Calculated properties

* monoclinic Mo5NbCN5 (space group No. 6): r²SCAN ρ 8.846 g cm⁻³, mean nearest-neighbour distance 2.175 Å, a-axis lattice constant 5.005 Å, b 2.889 Å, lattice parameter c 8.499 Å, angle between the a and c axes of the conventional cell 90.02 degrees